DFT results

Compound & Space group & Functional & Heat of formation [eV/atom] \\
\hline
tetragonal CaAg2O2 & I41/amd & DFT (r2SCAN) & -1.27 \\
VZn3Ga3 & R-3m & DFT (r2SCAN) & -0.13 \\